When an In atom (bonded to 5 O; 3.90 Å from the defect) at an O vacancy holding one H (charge -1; as H on metal; the missing O was bonded to 1 In and 2 Ga; nearest metals Ga at 1.8 Å, In at 2.1 Å, Ga at 2.7 Å, In at 3.2 Å and Zn at 3.3 Å) in amorphous phase of In-Ga-Zn-O with 2:1:1 cation stoichiometry is calculated with r²SCAN (remark: not checked against measurements; a learned potential made the glass; it may ionize in a larger cell; metals trap two of the electrons, and in HSE06 such forms are almost never as stable as charge +1; includes a lasting rearrangement of the glass; without the cell's charged background, about 0.2 eV higher per unit of positive charge; with the core hole its sign may differ), the initial-state In 1s core-level binding energy shift relative to the In average in the defect-free film is -0.21 eV and the change in the atom's initial-state In 1s binding energy on introducing the defect is 0.03 eV.
We ran LAK + a wind-force scattering model on the hop of a single Pt impurity into an adjacent Ir vacancy in iridium in Fm-3m, cubic (d = 2.72 Å, Δ(x, y, z) = (0, 0.5, 0.5) in fractional coordinates) (remark: the same calculation in r2SCAN missed its lab check; the calculated sign isn't robust; its sign is often wrong in transition metals) and found that its wind effective valence times resistivity, K, with the current parallel to the atomic jump (negative sign for a wind force along the electron flow) is 0.000 μΩ-cm.
We ran RPBE//rev-vdW-DF2 on the reaction RuO3(OH)* + H* → RuO3* + H2O* on Ru(10-15) (remark: this method puts whole depositions too far uphill) and found that its surface reaction energy ΔE, each adsorbate in its own cell is -0.08 eV.
We ran harmonic transition-state theory on rev-vdW-DF2 on the splitting of surface-bound Ta(HBr)(NH<sub>2</sub>)Br<sub>2</sub> into surface-bound Ta(NH<sub>2</sub>)Br<sub>2</sub> and HBr on the nitrogen-terminated (10-11) face of the epsilon phase of TaN (remark: this method missed its lab check on barriers; only an estimate, as no saddle converged) and found that its log10(k<sub>rev</sub>/s⁻¹) at 300 °C, per site at unit coverages is 7.9.
When the gas-phase ion-pair formation e⁻ + Sn(CH2tBu)Cl3 → Sn(CH2tBu)Cl2⁺ + Cl⁻ + e⁻ is calculated with r2SCAN-D4//ωB97X-D3(BJ) (remark: not checked against measurements), the thermodynamic energy threshold E<sub>thr</sub> at 0 K is 7.49 eV.
We ran scalar-relativistic Hartree-Fock on a neutral Ar atom interacting with a neutral Te atom in vacuum (state: lowest found, energy reference: free atoms) (remark: not checked against measurements) and found that its interaction potential at an internuclear distance of 0.6 Å is 998.1 eV, its interaction potential at an internuclear distance of 0.7 Å is 598.3 eV, its interaction potential at an internuclear distance of 0.8 Å is 379.1 eV, its interaction potential at an internuclear distance of 0.9 Å is 253.2 eV, its interaction potential at an internuclear distance of 1 Å is 173.8 eV and its interaction potential at an internuclear distance of 1.1 Å is 120.9 eV.
We ran r2SCAN-D4//ωB97X-D3(BJ) on dissociative electron attachment to gas-phase MgBr(OH) yielding Mg(OH)⁻ + Br (remark: not checked against measurements) and found that its thermodynamic energy threshold E<sub>thr</sub> at 0 K is 3.15 eV.
When an In atom (neighbours O at 2.08, 2.09, 2.12, 2.14 and 2.24 Å; nearest metal Zn at 3.12 Å; 4.13 Å from the defect) at an O vacancy (charge +1; the missing O was bonded to 1 In and 2 Ga; nearest metals Ga at 1.8 Å, In at 1.9 Å, Ga at 2.8 Å, Ga at 3.2 Å and Ga at 3.6 Å) in amorphous phase of In-Ga-Zn-O with 2:3:1 cation stoichiometry is calculated with HSE06 on r2SCAN geometries (remark: not checked against measurements; a learned potential made the glass; this method's Ga and In couplings were 30 to 70% too small in two measured radicals; the isotropic part lacks core polarization; this form is never the stable one in HSE06), the isotropic ¹¹⁵In HFCC is -26.6 MHz, the ¹¹⁵In A-tensor principal value (smallest by absolute value) is -26.1 MHz, the principal ¹¹⁵In hyperfine coupling constant of intermediate magnitude is -26.7 MHz and the ¹¹⁵In hyperfine coupling tensor principal component (largest in magnitude) is -27.1 MHz.
We ran r2SCAN + transition-state theory with r2SCAN vibrations on Re2Al in I4/mmm (0.2 at.% excess Al) (remark: this method missed its lab check on diffusion in compounds; a lower path may exist) and found that its E<sub>a</sub> of Al net-transport diffusivity (not tracer) at 300 °C, ∥ c is 5.65 eV, its lg D of Al parallel to c at 100 °C, mass-transport diffusivity rather than tracer diffusivity, D in cm² s⁻¹ is -78.3, its lg D of Al parallel to c at 300 °C, mass-transport diffusivity rather than tracer diffusivity, D in cm² s⁻¹ is -51.6, its lg D of Al parallel to c at 400 °C, mass-transport diffusivity rather than tracer diffusivity, D in cm² s⁻¹ is -44.3, its pre-exponential factor of the net-transport (non-tracer) diffusion coefficient of Al along the c axis is 0.01 cm²/s and its activation volume ΔV* of the net-transport diffusion coefficient of Al along c (not the tracer coefficient) is 0.78 atomic volumes.
We ran ωB97M-V//ωB97X-D3(BJ) on the gas-phase dissociation HfCl3(OSiMe3)⁺ → HfCl2(OSiMe3)⁺ (rearranged) + Cl (remark: not checked against measurements) and found that its ΔE<sub>diss</sub>(0 K) is 2.21 eV.
We ran ωB97M-V/SMD//B3LYP-D4 with 12 explicit outer waters on the solution-phase ionization [MoOF<sub>5</sub>]⁻ + H<sub>2</sub>O ⇄ [MoOF<sub>5</sub>(OH)]²⁻ + H⁺ (solvent: water) (remark: this method missed its lab check; the method's mean absolute error on like measurements is 1.6 log units) and found that its −log₁₀ K<sub>a</sub> (T = 25 °C) is 8.8 and its standard free energy of reaction (ΔG°_r, 25 °C) is 50.0 kJ/mol.
When SnO<sub>2</sub> (P42/mnm) doped on the Sn site at an atomic ratio Zr/(Zr+Sn) of 6.25% (1.7×10²¹ cm⁻³) (periodic dopants in charge state q = 0, undoped lattice parameters from r2SCAN, w/o SOC) is calculated with LAK on r2SCAN geometries (remark: not checked against measurements), the mean energy of the second-lowest Zr d level in the conduction band (above the valence band edge) is 5.61 eV, the bottom of the second-lowest Zr d level in the conduction band (above the valence band edge) is 5.10 eV, the top of the second-lowest Zr d level in the conduction band (above the valence band edge) is 5.85 eV, the filling of the second-lowest Zr d level in the conduction band is 0.0 % and the share on Zr of the second-lowest Zr d level in the conduction band is 63 %.
We ran r2SCAN+rVV10//rev-vdW-DF2 on C2H5 adsorbed on Al-terminated θ-CuAl2(001) precovered with 10.9 N per nm² (1.46 nm² cell) (remark: the same calculation in rev-vdW-DF2 missed its lab check on clean surfaces; the surface itself rearranges; may include a further rebuilding of the surface) and found that its reaction energy of formation from gaseous CH<sub>4</sub> and gaseous H<sub>2</sub> is 1.28 eV and its coverage-induced change in adsorption energy from the clean surface (positive if weaker) is 0.27 eV.
We ran r2SCAN ΔSCF on r2SCAN+rVV10 geometries on a C atom (in C10H24MoN3; bonded to 3 H and C; one of 6 alike) of the adsorbed product of the step O-H* + Mo(NtBu)2(NMe2)2 → O-Mo(NtBu)2(NMe2)* + HNMe2 on α-cristobalite SiO<sub>2</sub>(101) with 4.9 Q³ silanols/nm² (adsorbate coverage of 0.61 per nm²) (remark: its lab check passed, but had no case like this; the product may have lower forms) and found that its C 1s XPS peak position on a binding-energy scale zeroed at the adsorbate-free surface's vacuum level and calibrated with one measured line is 289.95 eV.
When a shorted capacitor of wurtzite Al0.67Sc0.33N (0001) between Ta(110) electrodes (8 cation planes thick, ordered alloy with zigzag chains of the rarer cation, bcc Ta strained to fit the film, single domain) is calculated with r2SCAN+rVV10 (remark: this method missed its lab check; the electrode is strained by up to 5.2%; an interface reacted; includes any change in the interface's bonding), the ΔΦ<sub>B</sub> for electrons (P away from electrode − P toward electrode) is -0.11 eV, the n-type SBH difference between polarization states (away from minus toward the electrode, scaled to large film thickness) is -0.11 eV and the effective screening length of the electrodes is -0.004 Å.
When the reaction [C4H10O3P]* + Mo(PhEt)2 → [C4H10O3P]Mo(PhEt)* + PhEt (Mo(PhEt)2 = bis(ethylbenzene)molybdenum) at a full inhibitor layer of butylphosphonic acid (bound by BuPO3H2 → PC4H10O3* + ½ H2; 5.6 per nm²), less one molecule per cell, on bare TiN(100) slab (at a gas pressure of 10 Pa, in a 1.78 nm² simulation cell) is calculated with transition-state theory on r2SCAN+rVV10 (remark: not checked against measurements; from a constrained structure, not a true saddle; its electronic state is in doubt; the final products' energy is unknown; with estimated vibrations), the base-10 logarithm of the per-site net rate in s⁻¹ at 150 °C, assuming no competing reactions is -59.8, the base-10 logarithm of the per-site net rate in s⁻¹ at 250 °C, assuming no competing reactions is -48.7 and the base-10 logarithm of the per-site net rate in s⁻¹ at 350 °C, assuming no competing reactions is -41.2.
We ran LAK on r2SCAN geometries on an O atom (bonded to 2 Ga and 1 Zn; to 1 In and 2 Ga without the defect; 4.00 Å from the defect) at interstitial H (charge +1; as a hydroxyl; nearest metals Zn at 2.3 Å, Zn at 2.4 Å, In at 2.6 Å, In at 2.6 Å and In at 2.8 Å) in amorphous phase of In-Ga-Zn-O with 3:1:2 cation stoichiometry (remark: such values missed their lab check; a learned potential made the glass) and found that its C_Q(¹⁷O) is 3.92 MHz.
When Pca2_1 ZrO<sub>2</sub>:Si (6.25% of cation sites) with the dopants placed in successive adjacent cation planes perpendicular to the polar phase's c axis (Zr<sub>30</sub>Si<sub>2</sub>O<sub>64</sub> supercell, zero stress) is calculated with r2SCAN+rVV10, the V per cation is 33.82 Å3 and the d<sub>polar</sub>, anion average, referenced to fluorite sites is 0.252 Å.
When a Zn atom (bonded to 4 O; 3.30 Å from the defect) at an O vacancy holding two H (charge 0; as two H on metals; the missing O was bonded to 1 In and 3 Zn; nearest metals Zn at 1.9 Å, In at 2.0 Å, Zn at 2.1 Å, Zn at 2.9 Å and Zn at 3.1 Å) in a-InGaZnO<sub>4</sub> (low density, 4.75 g/cc) is calculated with HSE06 on r2SCAN geometries (remark: such values missed their lab check; a learned potential made the glass), the ⁶⁷Zn NQCC (C_Q) is -22.5 MHz.
We ran RPBE//rev-vdW-DF2 on an adlayer of CHC on Al/Co-terminated CoAl(110) (0.91 nm² cell) (remark: not checked against measurements; lies above a mixture of thinner and denser layers in rev-vdW-DF2) and found that its average formation energy per adsorbate at a coverage of 2.2 nm⁻², relative to gas-phase CH<sub>4</sub> and H<sub>2</sub> is 3.09 eV and its average formation energy per adsorbate at a coverage of 3.3 nm⁻², relative to gas-phase CH<sub>4</sub> and H<sub>2</sub> is 3.06 eV.
When tricarbonyl(trimethylenemethane)ruthenium adsorbed on a full inhibitor layer of acetic acid (bound by AcOH + OH* → C2H3O2* + H2O; 3.9 per nm²), less one molecule per cell, on a-Ta<sub>2</sub>O<sub>5</sub> slab with 4.7 surface OH per nm² (at a gas pressure of 10 Pa, in a 1.27 nm² simulation cell) is calculated with transition-state theory on ωB97M-V//r2SCAN+rVV10 (remark: not checked against measurements; one patch of a glass that a learned potential made; the slab has a lower form; with estimated vibrations), the log₁₀ of the equilibrium fractional surface coverage of the undissociated molecule at 250 °C, reactions excluded is -2.8.
When interstitial helium diffusion in carbon in Fd-3m, cubic (path: the lowest for long-range travel, charge 0) is calculated with GGA-PBEsol (remark: the same calculation in r2SCAN missed its lab check), the lowest eigenvalue of the saddle-point elastic dipole tensor relative to the orientation-averaged ground state (positive for lattice expansion) is -13.0 eV, the ΔP<sub>2</sub> (ΔP<sub>1</sub> ≤ ΔP<sub>2</sub> ≤ ΔP<sub>3</sub>), principal values of the saddle-point elastic dipole minus the orientation-averaged ground-state dipole, positive = expansive is 11.0 eV and the largest eigenvalue of ΔP<sub>ij</sub> = P<sub>ij</sub>(saddle) − ⟨P<sub>ij</sub>(ground state)⟩ averaged over orientations (positive for lattice expansion) is 11.0 eV.
We ran CCSD(T)//ωB97X-D3(BJ) on gaseous Se(SiMe3)F (name: fluoro(trimethylsilyl)selenium) (remark: not checked against measurements) and found that its vertical ionization energy is 8.90 eV, its adiabatic ionization potential is 8.58 eV, its vertical electron affinity (VEA) is 0.11 eV, its adiabatic electron affinity (anion optimises to a rearranged structure) is 2.07 eV and its anion VDE (rearranged anion structure) is 3.81 eV.
We ran a mean-field microkinetic model on optB88-vdW//rev-vdW-DF2 (worse than guessing on published processes) on thermal ALD of NiSi on Ni/Si-terminated NiSi(111) from Ni(Me-amd)2, then SiH4 (doses: 10 Pa for 2 s then 100 Pa for 10 s, with 5 s purges, Me-amd: N,N'-dimethylacetamidinate) (remark: this model missed its lab check; growth from the precursor alone may be false; the precursor already loosens a ligand as it lands; the model has no sink for the precursor's carbon, so any that stays limits growth; saturation is unsure, as dense layers rebuild the surface; no growth of NiSi, with solid C favoured; that may be false, as this functional puts deposition too far uphill) and found that its net growth per cycle (GPC) of Ni at 100 °C is 0.00 atoms/nm² and its net growth per cycle (GPC) of Si at 100 °C is 0.00 atoms/nm².